Simulation summary

| Formula | Symmetry | Functional | Formation energy [eV per atom] |
|---|---|---|---|
| V2Te2O9 | P21/c | r2SCAN meta-GGA | -1.82 |
| PuK4F10 | C2/m, #12 | r2SCAN+U | -3.04 |
| C6H4CoN4O2 | P212121 | r2SCAN+rVV10 | -0.15 |
| GaHf2Ge | P2_1/m, #11 | r2SCAN meta-GGA | -0.70 |
| SnAlAu | P4/nmm, #129 | r2SCAN meta-GGA | -0.23 |
| CsNp2O7 | P2/m | r2SCAN meta-GGA | -2.70 |
| Ir6RhCr5 | Immm, #71 | r2SCAN meta-GGA | -0.24 |
| ZrAg3RbSe4 | P-43m, #215 | r2SCAN+rVV10 | -0.79 |
| C6H6BrFeNO3S2 | P21/c | r2SCAN+rVV10 | -0.37 |
| Mn2P2O7 | P2_1/c, #14 | r2SCAN+U | -2.46 |
| VK3Cl7 | Cm, #8 | r2SCAN+U+rVV10 | -1.76 |
| K3VO3Se | P21/m | r2SCAN meta-GGA | -2.15 |
| Zn2AuAg5 | Pbam, #55 | r2SCAN meta-GGA | -0.06 |
| U4CeO10 | I4/mmm, #139 | r2SCAN+U | -3.71 |
| K4VC6N6 | P2_1/c, #14 | r2SCAN meta-GGA | -0.39 |
| ZrCo6As4 | P-6m2 | r2SCAN meta-GGA | -0.29 |
| C4H10NO5P | P-1, #2 | r2SCAN+rVV10 | -0.70 |
| TaMoIrPt | Pmmm | r2SCAN meta-GGA | -0.56 |
| Pt5Fe3 | Cmmm, #65 | r2SCAN meta-GGA | -0.32 |
| Ga3CoZr3 | C2/m, #12 | r2SCAN meta-GGA | -0.60 |
| NbMg2BO6 | Pnma, #62 | r2SCAN meta-GGA | -2.94 |
| Cu6La2Sr | P6/mmm, #191 | r2SCAN meta-GGA | -0.13 |
| Na2NiCO7S | P2_1/m, #11 | r2SCAN+U | -1.77 |
| PtIr3La6 | P2_1/m, #11 | r2SCAN meta-GGA | -0.83 |
| MoZrGaO6 | P4_2nm, #102 | r2SCAN+U | -2.59 |
| AlGaCo2 | P4/mmm, #123 | r2SCAN meta-GGA | -0.37 |
| C15 Laves phase Mg2Ce | - | r2SCAN meta-GGA | -0.07 |
| AmPaRa2O6 | Fm-3m, #225 | r2SCAN meta-GGA | -3.37 |
| K6H2I3Cl | C2/m, #12 | r2SCAN+rVV10 | -1.28 |
| Pt3Ti5O | P6_3/mcm, #193 | r2SCAN meta-GGA | -1.38 |
| NpY2Rb2S6 | C2/m, #12 | r2SCAN+rVV10 | -2.09 |
| PuMgRbCl6 | P-31c, #163 | r2SCAN+rVV10 | -2.35 |